Calculations on Pb2Sb2O4BrCl (Amm2, no. 38) (under uniaxial strain of -1.6% in the [001] direction) with CHGNet 0.3.0 (machine-learned potential) (remark: doubtful: it relaxed to a cell whose proportions differ from the given one's by over 8%) yield a strain energy per atom of 0.294 meV atom⁻¹ and a uniaxial normal stress (compression negative) of -0.287 GPa. Calculations on CaAuLi (Imm2) with DFT-LDA yield an atomic volume of 20.3 A^3/atom.